Calculated properties

CuZn (110)/Ti-ended Ti3SiC2 (0001); r²SCAN+rVV10; W_sep 3.92 J/m²; work of adhesion (limited to the metal's work of cohesion) 3.23 J/m²; θ_c 0 deg; interface distance d_int 2.23 Å
In (101)/CeO2 (111); r²SCAN+rVV10 (remark: this method failed a lab check: a work of adhesion's change between two substrates); W_sep 0.92 J/m²; work of adhesion (limited to the metal's work of cohesion) 0.92 J/m²; θ_c 39 deg